DFT results

| Compound | Symmetry | Functional | Re ε_r at 633 nm wavelength | ε″(633 nm) |
|---|---|---|---|---|
| Sc4AsTe2S | P2/m | r²SCAN | 1.9 | 10 |
| PtIn3 | Pnma | r²SCAN | -14 | 29 |
| TiVGeN | P-3m1 | r²SCAN | -1.5 | 22 |
| SrAu3In4 | P4/mmm | r²SCAN | -7.0 | 18 |
| NbPtCu4 | F-43m | r²SCAN | 4.9 | 23 |
| Ba4AgTi3O12 | Im-3m | r²SCAN | 2.2 | 1.6 |
| TmPd2Sn | Fm-3m | r²SCAN | -7.2 | 15 |
| YInSi | Cmcm | r²SCAN | -4.3 | 18 |
| Zr2Pd9Sn | P4/mmm | r²SCAN | 12 | 33 |
| YbNi4Au | F-43m | r²SCAN | -10 | 23 |
| LaRhSn5 | P4/mmm | r²SCAN | -3.9 | 30 |
| Sc4Ir2PdGa | R-3m | r²SCAN | -1.7 | 7.9 |
| SrCu4Al8 | I4/mmm | r²SCAN | -5.3 | 36 |
| Ca2ZnGa3 | Cm | r²SCAN | 8.3 | 25 |
| RbPtPb | C2/m | r²SCAN | -0.30 | 6.4 |
| Sc4Mg3Pd | P4/mmm | r²SCAN | -3.8 | 14 |